Relaxed structures from a DFT study of interstitial Zr at the Lomer edge dislocation in Si (Fd-3m)

They can include metastable forms and reference structures, such as a clean host or a free molecule. Learned potentials proposed many of the starting structures, and made any amorphous part.

The defect in the dipole's cell (Si560Zr, charge +2), relaxed in r2SCAN:
561
Lattice="19.118 -19.3038 -1.9265 19.1181 19.3038 1.9234 0 0 15.3992" pbc="T T T"
Si 19.288 -17.167 0.046
Si 17.45 -15.79 0.025
Si 21.278 -15.812 0.015
Si 15.898 -11.686 -0.003
Si 19.636 -11.73 0
Si 23.473 -11.725 0
Si 12.13 -11.567 -0.003
Si 25.446 -10.37 -0.001
Si 10.198 -10.298 -0.001
Si 14.053 -10.298 -0.002
Si 17.783 -10.319 -0.002
Si 21.554 -10.339 -0.002
Si 8.269 -6.473 0
Si 12.109 -6.475 -0.001
Si 15.816 -6.31 -0.003
Si 19.515 -6.194 -0.003
Si 23.371 -6.174 -0.003
Si 27.294 -6.073 -0.003
Si 31.152 -6.121 -0.003
Si 10.191 -5.236 0
Si 6.488 -5.019 0
Si 13.893 -5.021 -0.002
Si 33.184 -4.89 -0.002
Si 17.569 -4.811 -0.002
Si 21.378 -4.805 -0.003
Si 25.253 -4.749 -0.003
Si 29.227 -4.618 -0.002
Zr 33.799 -1.828 -0.001
Si 9.017 -1.242 -0.001
Si 11.393 -1.245 0
Si 5.458 -0.756 0
Si 14.969 -0.761 -0.002
Si 31.451 -0.758 -0.004
Si 1.631 -0.694 0
Si 18.837 -0.707 -0.002
Si 22.708 -0.668 -0.003
Si 26.65 -0.552 -0.002
Si 36.293 -0.456 -0.004
Si 18.899 -18.541 1.945
Si 17.615 -14.457 1.946
Si 21.429 -14.462 1.941
Si 19.555 -13.083 1.936
Si 23.418 -13.115 1.931
Si 15.831 -12.997 1.924
Si 10.192 -9.018 1.924
Si 14.047 -9.014 1.923
Si 17.777 -8.984 1.923
Si 21.544 -8.953 1.925
Si 29.282 -8.959 1.934
Si 25.432 -8.944 1.926
Si 8.262 -7.748 1.925
Si 12.125 -7.748 1.924
Si 15.89 -7.621 1.924
Si 19.62 -7.559 1.923
Si 23.458 -7.57 1.925
Si 27.35 -7.505 1.931
Si 10.2 -3.993 1.924
Si 6.601 -3.72 1.926
Si 13.8 -3.722 1.924
Si 17.372 -3.455 1.922
Si 33.183 -3.513 1.942
Si 21.191 -3.436 1.922
Si 25.116 -3.354 1.923
Si 8.518 -2.474 1.924
Si 11.885 -2.475 1.927
Si 5.017 -2.085 1.924
Si 15.395 -2.091 1.924
Si 19.187 -2.048 1.924
Si 23.032 -2.022 1.923
Si 26.997 -1.909 1.928
Si 35.811 -1.807 1.872
Si 7.958 1.902 1.927
Si 12.449 1.898 1.925
Si 3.973 2.037 1.93
Si 16.446 2.023 1.925
Si 20.304 2.053 1.924
Si 24.105 2.095 1.924
Si 34.628 2.127 1.934
Si 31.031 2.444 1.931
Si 27.618 2.489 1.934
Si 10.201 3.115 1.926
Si 14.344 3.345 1.925
Si 6.066 3.353 1.927
Si 18.291 3.438 1.925
Si 22.122 3.459 1.925
Si 25.699 3.73 1.93
Si 32.959 3.691 1.91
Si 29.34 3.972 1.922
Si 8.252 7.476 1.925
Si 12.126 7.478 1.924
Si 16.033 7.572 1.925
Si 19.874 7.566 1.925
Si 23.607 7.625 1.925
Si 27.382 7.738 1.921
Si 10.182 8.912 1.924
Si 14.049 8.93 1.924
Si 17.95 8.961 1.925
Si 21.719 8.99 1.925
Si 25.459 9.007 1.923
Si 23.675 12.999 1.925
Si 16.078 13.141 1.924
Si 19.957 13.127 1.925
Si 18.087 14.521 1.925
Si 21.924 14.502 1.925
Si 29.16 -3.204 1.957
Si 31.301 -2.029 1.978
Si 17.394 -15.844 3.847
Si 15.893 -11.683 3.848
Si 12.13 -11.569 3.846
Si 10.199 -10.299 3.848
Si 14.05 -10.295 3.85
Si 17.781 -10.319 3.849
Si 12.109 -6.474 3.849
Si 15.817 -6.309 3.848
Si 19.518 -6.192 3.847
Si 23.379 -6.169 3.849
Si 10.192 -5.236 3.85
Si 13.894 -5.02 3.849
Si 17.571 -4.81 3.848
Si 21.383 -4.804 3.848
Si 9.007 -1.241 3.85
Si 14.969 -0.761 3.849
Si 18.838 -0.707 3.849
Si 22.712 -0.668 3.848
Si 31.931 -0.592 3.816
Si 3.621 0.68 3.849
Si 20.656 0.711 3.85
Si 34.098 0.76 3.816
Si 28.118 1.233 3.843
Si 30.5 1.22 3.849
Si 18.108 4.808 3.85
Si 21.924 4.815 3.85
Si 33.029 5.004 3.835
Si 29.323 5.225 3.843
Si 16.108 6.169 3.85
Si 27.401 6.463 3.846
Si 31.246 6.46 3.844
Si 21.716 10.328 3.849
Si 25.454 10.292 3.848
Si 14.042 10.363 3.849
Si 17.949 10.354 3.848
Si 16.022 11.734 3.846
Si 23.61 11.684 3.849
Si 19.87 11.754 3.847
Si 18.345 15.897 3.837
Si 22.154 15.858 3.848
Si 20.352 17.269 3.846
Si 19.233 -17.218 3.865
Si 21.24 -15.843 3.855
Si 19.637 -11.726 3.858
Si 23.475 -11.721 3.854
Si 25.448 -10.369 3.854
Si 21.555 -10.336 3.854
Si 8.271 -6.474 3.85
Si 27.309 -6.073 3.866
Si 31.228 -6.075 3.864
Si 6.49 -5.02 3.85
Si 33.291 -4.792 3.898
Si 25.267 -4.747 3.851
Si 29.252 -4.629 3.878
Si 11.386 -1.242 3.85
Si 5.428 -0.756 3.852
Si 1.563 -0.695 3.851
Si 26.648 -0.55 3.851
Si 35.971 -0.589 3.859
Si 12.841 0.549 3.85
Si 7.557 0.553 3.85
Si 16.782 0.671 3.85
Si 24.525 0.764 3.851
Si 10.198 4.573 3.851
Si 6.181 4.746 3.853
Si 14.218 4.741 3.85
Si 25.603 5.026 3.854
Si 8.236 6.035 3.852
Si 12.156 6.035 3.851
Si 19.975 6.197 3.85
Si 23.679 6.315 3.852
Si 12.087 11.779 3.866
Si 18.859 -18.579 5.772
Si 17.582 -14.49 5.772
Si 21.414 -14.475 5.772
Si 19.534 -13.105 5.772
Si 23.407 -13.125 5.772
Si 15.826 -12.998 5.772
Si 10.194 -9.02 5.774
Si 14.046 -9.011 5.773
Si 17.777 -8.982 5.772
Si 21.549 -8.945 5.773
Si 25.437 -8.942 5.78
Si 29.295 -8.946 5.781
Si 8.263 -7.749 5.775
Si 12.124 -7.747 5.774
Si 15.891 -7.62 5.773
Si 19.621 -7.558 5.773
Si 23.464 -7.566 5.775
Si 27.356 -7.505 5.785
Si 10.192 -3.992 5.774
Si 6.586 -3.719 5.775
Si 13.797 -3.72 5.774
Si 17.377 -3.454 5.772
Si 21.205 -3.433 5.772
Si 25.152 -3.346 5.773
Si 33.464 -3.331 5.773
Si 29.295 -3.128 5.773
Si 8.506 -2.474 5.774
Si 11.879 -2.474 5.776
Si 4.991 -2.09 5.774
Si 15.396 -2.092 5.774
Si 19.193 -2.048 5.774
Si 23.051 -2.02 5.773
Si 35.581 -2 5.752
Si 27.048 -1.901 5.774
Si 31.557 -1.905 5.768
Si 7.948 1.899 5.776
Si 12.447 1.897 5.775
Si 3.952 2.029 5.776
Si 16.445 2.022 5.774
Si 20.304 2.053 5.774
Si 24.102 2.095 5.775
Si 34.522 2.085 5.759
Si 27.626 2.468 5.77
Si 31.01 2.46 5.77
Si 10.197 3.113 5.775
Si 6.052 3.346 5.775
Si 14.343 3.344 5.775
Si 18.291 3.437 5.775
Si 22.12 3.46 5.776
Si 25.707 3.717 5.773
Si 32.928 3.712 5.767
Si 29.321 3.979 5.768
Si 8.251 7.474 5.78
Si 12.128 7.479 5.776
Si 16.035 7.572 5.775
Si 19.875 7.566 5.774
Si 23.606 7.626 5.776
Si 27.383 7.737 5.771
Si 10.181 8.908 5.784
Si 14.052 8.932 5.776
Si 17.951 8.962 5.774
Si 21.719 8.991 5.775
Si 25.46 9.006 5.773
Si 23.679 12.998 5.774
Si 16.107 13.141 5.766
Si 19.967 13.127 5.768
Si 18.101 14.523 5.762
Si 21.929 14.499 5.77
Si 19.231 -17.22 7.68
Si 17.393 -15.844 7.697
Si 21.238 -15.844 7.688
Si 15.893 -11.684 7.695
Si 19.636 -11.727 7.687
Si 23.473 -11.725 7.692
Si 12.13 -11.569 7.699
Si 25.444 -10.377 7.695
Si 10.199 -10.3 7.7
Si 14.05 -10.296 7.697
Si 17.781 -10.319 7.695
Si 21.554 -10.337 7.691
Si 8.271 -6.474 7.699
Si 12.11 -6.473 7.699
Si 15.819 -6.308 7.697
Si 19.522 -6.191 7.697
Si 23.389 -6.165 7.698
Si 27.338 -6.046 7.698
Si 31.266 -6.041 7.697
Si 10.191 -5.236 7.7
Si 6.489 -5.02 7.7
Si 13.895 -5.02 7.698
Si 17.574 -4.81 7.698
Si 21.389 -4.804 7.697
Si 25.281 -4.742 7.697
Si 33.333 -4.737 7.697
Si 29.299 -4.584 7.697
Si 9.003 -1.241 7.699
Si 11.382 -1.242 7.7
Si 5.417 -0.76 7.699
Si 14.969 -0.761 7.698
Si 1.548 -0.702 7.699
Si 18.84 -0.707 7.698
Si 22.716 -0.668 7.697
Si 35.911 -0.661 7.696
Si 26.66 -0.55 7.697
Si 31.962 -0.554 7.696
Si 7.549 0.55 7.699
Si 12.84 0.548 7.699
Si 3.608 0.674 7.699
Si 16.782 0.67 7.699
Si 20.658 0.711 7.699
Si 24.53 0.763 7.699
Si 34.097 0.764 7.696
Si 28.123 1.237 7.697
Si 30.505 1.235 7.697
Si 10.196 4.571 7.699
Si 6.173 4.741 7.699
Si 14.218 4.741 7.7
Si 18.109 4.808 7.699
Si 21.923 4.816 7.699
Si 25.608 5.018 7.698
Si 33.021 5.011 7.695
Si 29.318 5.222 7.697
Si 8.231 6.028 7.7
Si 12.156 6.033 7.7
Si 16.109 6.169 7.7
Si 19.974 6.199 7.7
Si 23.682 6.31 7.699
Si 27.399 6.463 7.698
Si 31.238 6.462 7.696
Si 21.716 10.33 7.698
Si 25.455 10.291 7.698
Si 14.052 10.367 7.7
Si 17.952 10.355 7.698
Si 16.031 11.74 7.698
Si 23.612 11.684 7.699
Si 12.11 11.796 7.712
Si 19.872 11.757 7.696
Si 18.295 15.878 7.696
Si 22.123 15.852 7.698
Si 20.313 17.262 7.695
Si 18.899 -18.542 9.601
Si 17.612 -14.459 9.599
Si 21.427 -14.464 9.603
Si 19.554 -13.085 9.608
Si 23.415 -13.119 9.613
Si 15.831 -12.997 9.619
Si 10.192 -9.018 9.624
Si 14.047 -9.014 9.622
Si 17.779 -8.984 9.62
Si 21.546 -8.952 9.618
Si 25.435 -8.946 9.614
Si 29.295 -8.946 9.614
Si 8.262 -7.748 9.624
Si 12.126 -7.748 9.624
Si 15.891 -7.622 9.622
Si 19.622 -7.56 9.62
Si 23.461 -7.571 9.619
Si 27.354 -7.508 9.609
Si 10.192 -3.992 9.624
Si 6.586 -3.719 9.625
Si 13.797 -3.72 9.622
Si 17.376 -3.455 9.621
Si 21.205 -3.434 9.621
Si 25.152 -3.346 9.621
Si 33.463 -3.331 9.621
Si 29.295 -3.128 9.622
Si 8.506 -2.473 9.624
Si 11.879 -2.474 9.624
Si 4.991 -2.09 9.625
Si 15.396 -2.092 9.623
Si 19.193 -2.048 9.623
Si 23.05 -2.02 9.622
Si 35.581 -2 9.64
Si 27.048 -1.901 9.622
Si 31.556 -1.905 9.623
Si 7.947 1.899 9.622
Si 12.447 1.897 9.623
Si 3.951 2.028 9.621
Si 16.446 2.022 9.624
Si 20.304 2.053 9.623
Si 24.102 2.095 9.622
Si 34.522 2.085 9.633
Si 27.626 2.468 9.624
Si 31.009 2.461 9.623
Si 10.197 3.111 9.623
Si 6.051 3.344 9.621
Si 14.343 3.343 9.624
Si 18.291 3.437 9.625
Si 22.12 3.46 9.624
Si 25.707 3.717 9.624
Si 32.928 3.712 9.624
Si 29.321 3.979 9.625
Si 8.252 7.473 9.622
Si 12.13 7.479 9.623
Si 16.037 7.572 9.624
Si 19.875 7.567 9.625
Si 23.605 7.627 9.621
Si 27.383 7.737 9.623
Si 10.184 8.908 9.623
Si 14.056 8.932 9.623
Si 17.952 8.964 9.624
Si 21.718 8.993 9.624
Si 25.46 9.006 9.624
Si 23.68 12.997 9.624
Si 16.109 13.143 9.624
Si 19.973 13.12 9.625
Si 18.107 14.51 9.624
Si 21.927 14.496 9.624
Si 19.288 -17.167 11.498
Si 17.447 -15.793 11.52
Si 21.278 -15.813 11.529
Si 15.897 -11.686 11.546
Si 19.636 -11.731 11.542
Si 23.472 -11.727 11.542
Si 12.13 -11.567 11.548
Si 25.446 -10.373 11.542
Si 10.199 -10.298 11.549
Si 14.053 -10.298 11.547
Si 17.783 -10.319 11.545
Si 21.554 -10.339 11.544
Si 8.271 -6.473 11.549
Si 12.11 -6.474 11.548
Si 15.818 -6.31 11.546
Si 19.518 -6.193 11.545
Si 23.379 -6.171 11.544
Si 27.308 -6.075 11.528
Si 31.228 -6.074 11.531
Si 10.192 -5.236 11.549
Si 6.489 -5.019 11.55
Si 13.895 -5.021 11.547
Si 17.572 -4.811 11.547
Si 21.383 -4.805 11.546
Si 33.292 -4.791 11.496
Si 25.266 -4.748 11.542
Si 29.252 -4.63 11.517
Si 9.008 -1.241 11.548
Si 11.386 -1.242 11.549
Si 5.427 -0.756 11.548
Si 14.969 -0.761 11.547
Si 1.563 -0.695 11.547
Si 18.838 -0.707 11.547
Si 22.712 -0.668 11.546
Si 26.648 -0.55 11.544
Si 35.969 -0.59 11.534
Si 12.841 0.549 11.549
Si 7.556 0.552 11.547
Si 3.62 0.679 11.548
Si 16.782 0.671 11.549
Si 20.656 0.711 11.548
Si 24.525 0.764 11.547
Si 30.5 1.221 11.544
Si 10.198 4.572 11.547
Si 6.178 4.743 11.543
Si 14.219 4.741 11.549
Si 18.109 4.808 11.549
Si 21.924 4.815 11.549
Si 25.602 5.026 11.542
Si 8.234 6.029 11.544
Si 12.157 6.033 11.547
Si 16.11 6.169 11.549
Si 19.975 6.198 11.55
Si 23.678 6.316 11.546
Si 27.401 6.463 11.55
Si 31.246 6.46 11.549
Si 25.454 10.291 11.548
Si 14.052 10.367 11.547
Si 23.611 11.684 11.549
Si 12.11 11.797 11.535
Si 22.123 15.852 11.55
Si 20.312 17.262 11.55
Si 31.93 -0.591 11.575
Si 34.097 0.76 11.575
Si 28.118 1.233 11.551
Si 33.029 5.003 11.555
Si 29.323 5.224 11.55
Si 21.717 10.329 11.551
Si 17.952 10.355 11.551
Si 16.03 11.739 11.55
Si 19.873 11.755 11.553
Si 18.295 15.878 11.552
Si 29.162 -3.205 13.439
Si 31.303 -2.027 13.413
Si 19.085 -18.421 13.471
Si 17.609 -14.471 13.471
Si 21.424 -14.467 13.471
Si 19.549 -13.09 13.471
Si 23.415 -13.119 13.471
Si 15.834 -12.998 13.471
Si 10.192 -9.017 13.473
Si 14.047 -9.014 13.472
Si 17.778 -8.985 13.47
Si 21.544 -8.953 13.47
Si 29.281 -8.96 13.46
Si 25.432 -8.946 13.468
Si 8.262 -7.747 13.474
Si 12.126 -7.748 13.473
Si 15.891 -7.622 13.472
Si 19.62 -7.56 13.471
Si 23.458 -7.571 13.47
Si 27.35 -7.506 13.464
Si 10.2 -3.993 13.474
Si 6.6 -3.72 13.475
Si 13.801 -3.722 13.471
Si 17.373 -3.456 13.471
Si 33.183 -3.513 13.452
Si 21.192 -3.436 13.47
Si 25.117 -3.354 13.47
Si 8.517 -2.474 13.474
Si 11.886 -2.475 13.473
Si 5.016 -2.085 13.476
Si 15.395 -2.091 13.473
Si 19.187 -2.048 13.473
Si 23.032 -2.022 13.471
Si 26.998 -1.91 13.466
Si 35.809 -1.811 13.522
Si 7.958 1.901 13.471
Si 12.449 1.897 13.473
Si 3.972 2.036 13.469
Si 16.446 2.022 13.473
Si 20.304 2.053 13.473
Si 24.105 2.095 13.473
Si 34.625 2.125 13.46
Si 31.031 2.444 13.463
Si 27.618 2.489 13.46
Si 10.201 3.114 13.472
Si 14.344 3.344 13.474
Si 6.065 3.351 13.47
Si 18.291 3.438 13.474
Si 22.122 3.459 13.475
Si 25.698 3.73 13.467
Si 32.958 3.692 13.481
Si 29.339 3.972 13.473
Si 8.25 7.472 13.467
Si 12.127 7.479 13.471
Si 16.035 7.571 13.474
Si 19.875 7.566 13.475
Si 23.607 7.625 13.474
Si 27.382 7.738 13.474
Si 10.18 8.907 13.463
Si 14.052 8.932 13.472
Si 17.951 8.962 13.475
Si 21.719 8.99 13.476
Si 25.459 9.007 13.474
Si 23.679 12.998 13.474
Si 16.108 13.14 13.482
Si 19.967 13.127 13.48
Si 18.102 14.523 13.486
Si 21.928 14.499 13.477
Si 12.843 0.55 15.399
Si 7.574 0.555 15.399
Si 3.663 0.688 15.399
Si 16.782 0.671 15.399
Si 20.655 0.712 15.398
Si 24.525 0.76 15.398
Si 34.341 0.86 15.398
Si 28.073 1.272 15.396
Si 30.44 1.272 15.397
Si 10.198 4.572 15.398
Si 6.18 4.745 15.398
Si 14.218 4.741 15.399
Si 18.108 4.808 15.399
Si 21.925 4.815 15.399
Si 25.606 5.022 15.398
Si 33.029 5.008 15.395
Si 29.325 5.22 15.397
Si 8.236 6.034 15.397
Si 12.156 6.034 15.398
Si 16.108 6.169 15.399
Si 19.975 6.197 15.4
Si 23.681 6.312 15.399
Si 27.403 6.46 15.397
Si 31.244 6.461 15.396
Si 21.716 10.329 15.4
Si 25.453 10.293 15.398
Si 14.042 10.363 15.398
Si 17.948 10.354 15.4
Si 16.022 11.734 15.401
Si 23.61 11.685 15.399
Si 12.087 11.778 15.381
Si 19.87 11.754 15.401
Si 18.346 15.896 15.411
Si 22.154 15.858 15.4
Si 20.352 17.269 15.4
